Q: What does GGA-PBEsol give for SrZrO3 (Pnma) (+2% biaxial strain in the (100) plane) (remark: doubtful)?
A: The reciprocal of the direction-averaged inverse hole effective mass is 0.888 m0.

Q: What does GGA-PBEsol give for Y3Lu3Ta2O14 (C2)?
A: The reciprocal of the direction-averaged inverse hole effective mass is 1.767 m0.

Q: What does PBEsol+D3 give for sulfur dioxide (Aea2) (at a pressure of 0.5 GPa)?
A: The reciprocal of the direction-averaged inverse hole effective mass is 1.536 m0.

Task: estimate the rev-vdW-DF2 result for beta-tellurium dioxide (uniaxial [001] strain of -0.8%) (remark: doubtful).
Answer: reciprocal of the direction-averaged inverse hole effective mass 0.966 m0